Simulation summary

formula & space group & system & method & density of states within about 0.4 eV of the Fermi level [states/eV per atom] \\
\hline
Ni$_5$CuGe$_2$ & Pbam, #55 & - & optB88-vdW & 0.503 \\
Mn5Si3-type Y$_5$Si$_3$ & - & cadmium incorporated on the silicon sublattice (CdSi), 8.33% Cd & HSE06 hybrid DFT & 0.484 \\